First-principles data

bare TiN(100), reaction WF6 → WF5* + F* at a full inhibitor layer of bis(dimethylamino)dimethylsilane (bound by SiMe2(NMe2)2 → SiC4H12N* + C2H6N*; 1.1 per nm²), less one molecule per cell,, 1.78 nm² cell by r²SCAN+rVV10 (remark: its electronic state is in doubt) → reacting W-F distance at the transition state 2.82 Å, reacting W-Ti distance at the transition state 2.66 Å, reacting F-Ti distance at the transition state 2.00 Å